Simulation summary

Formula; Symmetry; Theory; Electrons per atom (filled shells, C 2p); Band centre from the valence band top (filled shells, C 2p) [eV]; Electrons per atom (filled shells, H 1s); Band centre from the valence band top (filled shells, H 1s) [eV]; Electrons per atom (filled shells, O 2p); Band centre from the valence band top (filled shells, O 2p) [eV]
C26H27NO4; No. 1; r2SCAN+rVV10; 2.8; -5.21; 0.7; -5.76; 4.3; -4.65